Computed values

At the LAK on r²SCAN geometries level, ZnO:Ge (P6₃mc) with [Ge] = 5.9×10²⁰ cm⁻³ (1.39% of Zn sites) (periodic array of neutral dopants, at the undoped r2SCAN lattice, no spin-orbit coupling) (remark: not checked against measurements) shows an rms electron–impurity matrix element times supercell volume at momentum transfer 0.40 Å⁻¹, 0.54 eV from the band edge of 180 eV Å³.
According to LAK on r²SCAN geometries, hexagonal SiC (4H, P6₃mc) with 1.0×10²¹ P atoms/cm³ occupying 2.08% of the Si positions (periodic array of neutral dopants, site beside 4 C (quasi-cubic), at the undoped r2SCAN lattice, site symmetry 3m, no spin-orbit coupling) (remark: not checked against measurements; another form is close in energy, and other methods may prefer it) has an rms electron–impurity matrix element times supercell volume at momentum transfer 1.18 Å⁻¹, 0.00 eV from the band edge of 21 eV Å³.